r2SCAN meta-GGA gives β-Sr$_2$SiO$_4$ an average volume per atom of 14 A^3/atom. derived from G0W0 with the Bethe-Salpeter equation (from r2SCAN) and from G0W0@r2SCAN predicts that AuGaI$_4$ in P2/c, no. 13 has a ratio of the binding energy E$_b$ of the lowest singlet exciton to the smallest direct G0W0 quasiparticle gap of 12.3 %. r2SCAN+U gives VB$_2$O$_4$ in C2/c, no. 15 a density ρ of 4.04 g/cm3 and an E$_{compound}$ − E$_{competing}$ phases of -21 meV per atom. r2SCAN meta-GGA predicts that Ti$_2$Ag in I4/mmm, no. 139 has a bulk modulus K of 121 GPa. r2SCAN+rVV10 predicts that ordered InAs$_{0.875}$P$_{0.125}$ in F$\bar{4}$3m, no. 216 has a bulk modulus K of 61 GPa. r2SCAN meta-GGA gives GdNiSi$_2$ (131) in Cmcm, no. 63 a surface formation energy of 1.4 J/m2. r2SCAN meta-GGA gives Ni4Ir in I4/m a bulk modulus K of 239 GPa. r2SCAN meta-GGA gives MnFeGa (103) in Pnma, no. 62 a surface formation energy of 1.7 J/m2.